HSE predicts that MgB2SeS3 (space group Cm) (+1.5% equibiaxial strain in (100)) (remark: without LO-TO splitting) has a maximum zone-center phonon frequency (no LO-TO splitting) of 791 cm⁻¹. r²SCAN gives LiSc2NbO6 (space group R3) (+3% biaxial strain in the (0001) plane) an E(ε) − E(0) of 19.93 meV per atom and a half-trace of the in-plane stress tensor (compression negative) of 8.913 GPa. PET-OMat-S (machine-learned potential) predicts that InGa2AlAs4 (space group Amm2) has an average lattice thermal conductivity at 300 K of 16.50 W/(m K) and a direction-averaged lattice contribution to the thermal conductivity at 300 K with every element isotopically pure of 16.63 W/(m K). r²SCAN gives GaNbO4 (space group I-4) (on the lattice of GaVO4) (remark: without LO-TO splitting) a maximum zone-center phonon frequency (no LO-TO splitting) of 962 cm⁻¹. HISS predicts that Zr2Ti2GeSi (space group P4mm) (+2% biaxial (001) strain at constant perpendicular cell length) has a D(E) averaged from about 0.2 eV below to about 0.2 eV above EF of 0.561 states/eV per atom, an E(ε) − E(0) of 12.81 meV per atom and a half-trace of the in-plane stress tensor (compression negative) of 5.939 GPa. r²SCAN gives SrYPt2 (space group Amm2) (on the lattice of CaYPt2) an electron-phonon coupling constant λ of 0.207 and an electron mean free path λ (300 K) of 13.27 nm. GAM gives LiRh2Mg (space group Fm-3m) (remark: without LO-TO splitting) a maximum zone-center phonon frequency (no LO-TO splitting) of 419 cm⁻¹. r²SCAN predicts that OsAsSe (space group P21/c) has a wavenumber of the lowest-lying optical phonon at the Brillouin zone centre (negative if imaginary) of 116.7 cm⁻¹.